- CaSO4 (space group I4_1/amd, tetragonal): PET-OMat-S (machine-learned potential) mean phonon thermal conductivity κph at a temperature of 300 K 4.915 W m-1 K-1, basal-plane (⊥ c) lattice thermal conductivity at T = 300 K 3.563 W m-1 K-1, c-axis lattice thermal conductivity at 300 K 7.620 W m-1 K-1, directionally averaged lattice thermal conductivity at 300 K without isotope scattering 4.996 W m-1 K-1; vs experimental value: CaSO4 (anhydrite, Cmcm): thermal conductivity = 4.76 W/(m K) (polycrystal, 298 K, average over crystal orientations), thermal conductivity = 5.1 W/(m K) (298 K, average of literature measurements, mostly 20-35 C), thermal conductivity = 4.8 W/(m K) (approximate value for rock-forming mineral)
- BeSiB (space group F-43m): DFT-HSE06 ΔEf 0.43 eV atom⁻¹
- chalcopyrite CuInTe2, -1.5% biaxial strain in the (110) plane, other dimensions held: DFT-r2SCAN strain-induced change in total energy 5.104 meV/atom, mean in-plane stress (negative in compression) -1.858 GPa
- In2GaAlSb4 (space group P3m1): DFT-PBEsol ΔEf -0.07 eV atom⁻¹
- VRhPtZn (space group I-4m2): AM05 N(E) within ~0.4 eV of EF 0.932 states/eV per atom, spin polarization near the Fermi level 19.01 %, largest atomic spin magnetic moment 0.261 Bohr magnetons
- In5PSb4 (space group R3m), -1.5% biaxial strain in the (0001) plane: HISS average volume per atom 31.7 Å³/atom
- InAl7N5AsP2 (space group Pm, monoclinic), -1% uniaxial strain along [010]: r²SCAN+D3(BJ)+SOC strain-induced change in total energy 0.774 meV/atom, stress along the uniaxial loading direction (positive for tension) -1.869 GPa
- Sc4AsSb2Bi (space group P2/m, monoclinic), -3.6% biaxial strain in the (001) plane, other dimensions held: DFT (LDA) N(E) within ~0.2 eV of EF 0.198 states/eV per atom